gaseous BCl2(NCO), name: dichloro(isocyanato)borane; ωB97M-V//ωB97X-D3(BJ) (remark: not checked against measurements); vertical ionization energy 11.56 eV; adiabatic IP 11.21 eV; adiabatic electron affinity Eea 0.44 eV; vertical detachment energy of the anion 1.57 eV
α-PbO2-type TiO2 with 1 Sc for Ti and 1 Sb for Ti in 8 formula units, lowest arrangement found, stress-free; r2SCAN+rVV10 (remark: this method missed its lab check; these methods wrongly put other TiO2 phases below rutile; the α-PbO2-type cell's phonons weren't tested); total-energy difference (this phase minus rutile) -20.7 meV per formula unit
5-cation-layer unsupported (011) slab of polar Pmn2_1 HfO2, indexed on a 3.4 × 5.1 × 3.8 Å cell, with 2 H2O taken up on each face per 43 Å² cell, faces named by its polarization as cut; PBEsol on r2SCAN+rVV10 geometries (remark: not checked against measurements); energy of the parent bulk crystal relative to the bulk monoclinic (P21/c) phase 115.1 meV per cation
rutile TiO2 in P42/mnm, Sb on Ti's site; HSE06 hybrid DFT; nearest-neighbour Sb–O distance, charge state +1 1.97 Å; off-center displacement of Sb (charge state +1) 0.00 Å; nearest-neighbour Sb–O distance, charge state 0 1.95 Å; off-center displacement of Sb (charge state 0) 0.03 Å
amorphous SiO2 with 4.1 OH per nm², band of the O-H stretch of hydrogen-bonded OH bonded to Si (the lower in wavenumber of 2 such; one mode per cell) at the reacting site after the step O-H* + SiMe3Cl → O-SiMe3* + HCl, 1.5 nm² cell; rev-vdW-DF2 (remark: one small patch, and a learned potential made the glass; the product may have lower forms); average length of the stretching bonds 0.992 Å
ZnGaInO4 in P2/m, (N(O)–Sn(In)) defect complex, Ga and Zn arranged in rows, 0 charge state, on the O site bonded to 1 Ga at 1.94 Å and 3 In at 2.21–2.23 Å and the In site bonded to 6 O at 2.17–2.23 Å; r2SCAN meta-GGA (remark: such values missed their lab check); O 1s EB(defective) − EB(pristine) in the initial-state picture for an atom 4.8 Å from the defect centre -0.23 eV
fluorine–xenon neutral-atom pair in isolation, lowest-energy electronic solution found, classical scattering integral over the repulsive part of the pair potential, energy as ECM; scalar-relativistic CCSD(T) (remark: not checked against measurements); cross section for momentum transfer at an energy of 100 eV 3.31 Å²; cross section for momentum transfer at an energy of 300 eV 2.04 Å²; cross section for momentum transfer at an energy of 1000 eV 0.994 Å²; cross section for momentum transfer at an energy of 3000 eV 0.461 Å²
AlRu in Pm-3m, O(i); r2SCAN meta-GGA; defect relaxation volume (216-site supercell) 8.1 Å^3; separation between the defect atom and its nearest Al neighbour 1.81 Å; QTAIM charge of the O defect atom -1.46 e
amorphous phase of In-Ga-Zn-O with 10:1:1 cation stoichiometry, O atom (bonded to 4 In; 2.47 Å from the defect) at an O vacancy (charge +2; the missing O was bonded to 3 In and 1 Zn; nearest metals In at 2.5 Å, In at 2.5 Å, In at 2.6 Å, Zn at 2.7 Å and In at 3.3 Å); r2SCAN meta-GGA (remark: not checked against measurements; a learned potential made the glass; without the cell's charged background, about 0.2 eV higher per unit of positive charge; with the core hole its sign may differ); initial-state chemical shift of the O 1s binding energy from its mean in the defect-free film 0.19 eV; O 1s binding energy shift without final-state effects, relative to the same atom in the absence of the defect 0.37 eV
Mg/Hf co-substituted wurtzite AlN with cation-site fractions of 8.33% Mg and 8.33% Hf, (0001) layer biaxially strained by +1%, one Al40Mg4Hf4N48 quasirandom cell, no configurational averaging; r2SCAN meta-GGA (remark: not checked against measurements); longitudinal bulk acoustic wave velocity along the c axis, open circuit 8.96 km s⁻¹
an isolated pair of neutral Mg and Cd atoms, lowest electronic state found, spin-unrestricted; scalar-relativistic r2SCAN (remark: spin-contaminated, so the true ground state's may differ); number of spin-up minus spin-down electrons with the atoms 1 Å apart 2
gas-phase DEA reaction MoCl4 + e⁻ → MoCl3 + Cl⁻; PBE0-D3(BJ)//ωB97X-D3(BJ) (remark: not checked against measurements); thermochemical threshold at 0 K -0.10 eV
the gas-phase dissociative electron attachment e⁻ + MoMeCl4 → MoCl4 + CH3⁻; ωB97M-V//ωB97X-D3(BJ) (remark: not checked against measurements); thermochemical threshold at 0 K 0.86 eV
gaseous WF4(SMe), name: tetrafluoro(methanethiolato)tungsten; ωB97M-V//ωB97X-D3(BJ) (remark: not checked against measurements; a ground state's spin is unsure); adiabatic electron affinity Eea 1.92 eV
intermediate in the aqueous cleavage of the Ga-O bond of Ga(OH)2(H2O)-OSn(OH)3 (a cluster model of an oxide of In, Ga, Zn or Sn, such as IGZO or ITO) by H2O2 (keeping its O-O bond), 3 further explicit waters, etchant at 1 mol/L, a path on which the metal first binds the new group; at this point: with the bond whole and a new group other than water on the metal; B3LYP-D4/C-PCM; Ga–O distance to the leaving group 1.915 Å
rutile TiO2 with 2 Al_Ti and 1 V_O per 8-f.u. cell, lowest-energy config. found, (110) film strained to match IrO2, s.g. Cm, ideal rutile axes a ≤ b; r2SCAN+rVV10 (remark: this method missed its lab check; the cell is polar, so this may be a frozen ferroelectric's response; r2SCAN+rVV10 missed a lab check of how strain shifts anatase's soft mode; undoped rutile TiO2 comes out much too soft); frequency of the soft mode polarized along a 158 cm⁻¹; ω_soft (E ∥ b) 158 cm⁻¹; c-axis soft-mode frequency 184 cm⁻¹; soft-mode share of the a-axis lattice permittivity 0.10; proportion of the ionic dielectric response along b arising from the soft phonon 0.10; soft-mode dielectric strength normalised to the sum over all polar phonons (E ∥ c) 0.40
intermediate in the aqueous cleavage of the Si-Si bond of SiH(GeH3)(SiH3)-SiH3 (a cluster model of SiGe) by HF, 3 further explicit waters, etchant at 1 mol/L, associative path; at this point: adduct; ωB97M-V/SMD//B3LYP-D4; Wiberg bond order between the central Si and the leaving Si 0.97; IAO-derived charge of the silicon center 0.42 e; IAO atomic charge on the departing Si atom 0.35 e; Wiberg bond order of the new Si–F bond 0.29
SiC in P63mc, 4H polytype, in shear on (10-11) along [-12-10], other stresses relaxed; r2SCAN meta-GGA; minimum Si–C distance at maximum stress among atoms that are neighbors in the unstrained crystal 1.8 Å; maximum Si–C bond length at peak stress (bonds as defined in the unstrained crystal) 2.04 Å
2-atom Ru cluster on bare Si0.5Ge0.5(100), with buckled dimers (p(2×2)), lowest-energy configuration found, surface reaction allowed; rev-vdW-DF2 (remark: the same calculation in r2SCAN+rVV10 missed its lab check; may include a change of the surface itself; an atom lies within the surface; it reacts with the surface, and a lower structure may well be missing); island binding energy per atom with respect to well-separated adatoms (> 0 if bound) 0.72 eV; E/atom above the bulk metal 1.07 eV; Eb/n relative to isolated gas-phase atoms (positive = bound) 6.09 eV
polar orthorhombic (Pca21) ZrO2 with Al on 6.25% of the cation sites and compensating vacancies on 1.56% of the O sites, (001) film at -3% biaxial strain, one quasi-random Zr30Al2O63 cell; r2SCAN+rVV10; V per cation 32.22 Å^3; mean polar shift of the anions from ideal fluorite positions 0.253 Å; (σxx + σyy)/2 with z along the plane normal, tensile positive -13.9 GPa
the aqueous cleavage of the Si-N bond of Si(NHSiH3)2(OH)-NHSiH3 (a cluster model of silicon nitride) by water (helped by H3PO4), 3 further explicit waters, etchant at 1 mol/L, associative path; LC-ωPBE-D3(BJ)/SMD//B3LYP-D4 (remark: this method missed its lab check); Gibbs free energy of association of the separated reactants into the reactant complex at 25 °C 30.9 kJ mol⁻¹; ΔG‡(TS1) vs. separated reactants (Si–O formation, 25 °C) 45.7 kJ mol⁻¹; Gibbs free energy of the first intermediate (adduct) relative to the separated reactants at 25 °C 14.4 kJ mol⁻¹; ΔG of TS2 vs. separated reactants (H transfer, 25 °C) 20.5 kJ mol⁻¹; free energy of intermediate 2 (an adduct) with respect to the isolated reactants at 25 °C 2.5 kJ mol⁻¹; G_rel of the 3rd TS (Si-O bond-forming step, T = 25 °C, zero at separated reactants) 48.6 kJ mol⁻¹
clean (110) surface of Mo, reaction NH2* → NH* + H* (ligand's decomposition on a metal; following NH3 → NH2* + H), 1.12 nm² surface cell; r2SCAN+rVV10; net charge of the reacting N atom from Bader analysis of the transition state -1.31 e; net charge of the reacting H atom from Bader analysis of the transition state 0.04 e
Ir(111) whose terrace holds 3.9 Br atoms per nm², etch step *IrBr2 + *Br → IrBr3(g) (the Ir is an adatom, and takes Br from the terrace), 1.02 nm² surface cell; r2SCAN+rVV10 (remark: not checked against measurements; a structure isn't fully relaxed; the open-shell product is less sure); desorption energy of the gas-phase product from its most stable adsorbed configuration found 5.05 eV
Si adatom on Ta2Si(101) (CuAl2 prototype, Si/Ta termination), unreconstructed, termination with the lowest surface energy; r2SCAN meta-GGA (remark: not checked against measurements; this ideal face wouldn't be stable in equilibrium); effective formation energy with chemical potentials set by the stoichiometric bulk crystal at 300 °C -1.48 eV
gaseous nBuNH2, name: butylamine; r2SCAN-D4//ωB97X-D3(BJ) (remark: this method's mean absolute error is over its lab check's limit); vertical ionization energy 8.88 eV
combined attack of HF and H3O⁺ on a Si(OSiH3)2(OH)-OH cluster representing SiO2 with Si–O bond rupture in aqueous medium, microsolvated by 3 additional H2O, c(preassociated etchant) = 1 mol/L, associative path; ωB97M-V/SMD//B3LYP-D4 (remark: this method missed its lab check); in vacuo electronic energy contribution to the free energy of activation at 25 °C -29.0 kJ mol⁻¹; solvation part of ΔG_act (continuum model, T = 25 °C) 15.3 kJ mol⁻¹; zero-point component ΔE_ZPE of the Gibbs activation energy at 25 °C 17.7 kJ mol⁻¹; ΔH‡_thermal (25 °C, excl. ZPE) -4.1 kJ mol⁻¹; −TΔS contribution to ΔG‡ at 25 °C 66.6 kJ mol⁻¹
WBr* → W* + Br* on Si-terminated tetragonal WSi2(112); harmonic transition-state theory on r2SCAN+rVV10//rev-vdW-DF2 (remark: the same calculation in rev-vdW-DF2 missed its lab check on barriers); lg(k_fwd/s⁻¹) at 200 °C -1.7; lg(k_fwd/s⁻¹) at 300 °C 0.8; lg(k_fwd/s⁻¹) at 400 °C 2.5; common logarithm of the rate constant of the back reaction in s⁻¹ per site, at 300 °C and unit coverages 10.0
TaI5* + AlH3* → AlH3I* + TaI4* step on the (110) surface of Al3Ta with Al termination; harmonic transition-state theory on optB88-vdW//rev-vdW-DF2 (remark: the same calculation in rev-vdW-DF2 missed its lab check on barriers; further bonds break past the saddle); log10 of the forward rate coefficient in s⁻¹ per surface site at 200 °C, for unit coverages of the reactants 7.3; log10 of the forward rate coefficient in s⁻¹ per surface site at 300 °C, for unit coverages of the reactants 8.2; log10 of the forward rate coefficient in s⁻¹ per surface site at 400 °C, for unit coverages of the reactants 8.8; common logarithm of the rate constant of the back reaction in s⁻¹ per site, at 300 °C and unit coverages -2.4
gaseous TaCl(OEt), name: chloro(ethoxo)tantalum; ωB97M-V//ωB97X-D3(BJ) (remark: a ground state's spin is unsure; spin-contaminated); spin multiplicity of the lowest electronic state 2
TiSi2 in Fddd, C54-type structure, setting with b < a < c; r2SCAN meta-GGA; Bader charge of Ti (on the site beside 10 Si) 1.21 e; Bader charge of Si (on the site beside 5 Si and 5 Ti) -0.61 e
Au in Fm-3m, H trapped at a vacancy, H next to 3 Au; r2SCAN meta-GGA; minimum H-Au distance 1.84 Å; d(H–V_Au) with the vacancy at the nearest ideal Au site 1.70 Å
gaseous RhMe(CO)3, name: tricarbonyl(methyl)rhodium; ωB97M-V//ωB97X-D3(BJ); ΔE for cation relaxation from the neutral equilibrium structure -0.30 eV; negative-ion energy change on relaxing from the neutral's geometry -0.12 eV